When P on N's site in alpha-Si3N4 (P31c) (on the 6c site with 3 Si neighbours at a mean 1.73 Å) is calculated with HSE06, the distance from the P atom to its nearest neighbour, N (charge +2) is 1.93 Å, the displacement of the P atom from the lattice site (charge +2) is 0.99 Å, the distance from the P atom to its nearest neighbour, Si (charge +1) is 2.11 Å, the displacement of the P atom from the lattice site (charge +1) is 0.53 Å, the distance from the P atom to its nearest neighbour, Si (charge 0) is 2.08 Å and the displacement of the P atom from the lattice site (charge 0) is 0.67 Å.

We ran DD-RSH-CAM on a $\mathrm{P_{Y}}$ center in monoclinic YAl$_{3}$N$_{4}$ (No. 8) (alloy with an ordered atomic arrangement) and found that its distance from the P atom to its nearest neighbour, N (charge +2) is 1.65 Å, its displacement of the P atom from the lattice site (charge +2) is 0.04 Å, its distance from the P atom to its nearest neighbour, N (charge 0) is 1.67 Å and its displacement of the P atom from the lattice site (charge 0) is 1.02 Å.